First-principles data

a-InGaZnO₄ model prepared by cooling at 3 K/ps, Zn atom (neighbours O at 1.93, 1.99, 2.02 and 2.03 Å; nearest metal Zn at 3.03 Å; 2.16 Å from the defect) at an O vacancy (charge +2; the missing O was bonded to 2 Ga and 2 Zn; nearest metals Ga at 2.1 Å, Zn at 2.2 Å, Zn at 2.3 Å, Ga at 2.3 Å and In at 3.4 Å) / LAK on r²SCAN geometries (remark: such values missed their lab check; a learned potential made the glass) / quadrupole coupling C_Q of ⁶⁷Zn: 24.1 MHz / field-gradient asymmetry η: 0.32